Simulation summary

| Crystal | System | Functional | Remark | Result |
|---|---|---|---|---|
| H/t-MoSi2(112) adlayer system with atomic H on the Si termination | periodic surface cell of 1.24 square nanometres | RPBE//rev-vdW-DF2 | not checked against measurements; the surface itself rearranges | mean formation energy per adsorbate (14.5 per nm², against H2(g)) -0.07 eV; mean formation energy per adsorbate (16.9 per nm², against H2(g)) -0.02 eV; mean formation energy per adsorbate (19.4 per nm², against H2(g)) 0.01 eV |
| H-terminated Si(100)-(2×1) (one H per dimer atom) | etch step (*Si)2SiBr2 + HBr(g) → (*Si)SiBr3 + *SiH (HBr breaking the Si-Si back bond; once the site has reacted with 1 HBr), lateral cell size: 1.18 nm² | HSE06-D3(BJ)//r2SCAN+rVV10 | not checked against measurements | adsorption energy before reaction (negative if bound) -0.24 eV; reaction energy (from the separated reactants to the product) -0.50 eV |
| aqueous cleavage of the In-O bond of In(OH)2(H2O)-OZn(OH)(H2O)2 (a cluster model of an oxide of In, Ga, Zn or Sn, such as IGZO or ITO) by H2O2 (keeping its O-O bond) | 3 additional explicit water molecules, 1 M etchant, pathway in which the metal first binds the incoming group | ωB97M-V/SMD//B3LYP-D4 | this method missed its lab check; includes the metal's uptake of water; the metal may hold too few waters; forms with a further bridge, which can be much lower, were left out | Gibbs energy of the third intermediate relative to the separated reactants (with the bond whole and a new group other than water on the metal, 25 °C) 23.3 kJ/mol; Gibbs energy of the fourth transition state relative to the separated reactants (In-O breaks, 25 °C) 37.5 kJ/mol; Gibbs energy of the product complex relative to the separated reactants (25 °C) 21.5 kJ/mol |
| polar orthorhombic (Pca21) ZrO2 with Si on 6.25% of the cation sites and uncompensated vacancies on 1.56% of the O sites | stress-free, one quasi-random Zr30Si2O63 cell, uniform polarization reversal with the polar and spacer layers swapping roles | r2SCAN+rVV10 | this method missed its lab check; real films switch at far lower fields | intrinsic coercive field from the path's steepest slope (forward) 20.3 MV/cm; intrinsic coercive field from the path's steepest slope (backward) 6.5 MV/cm |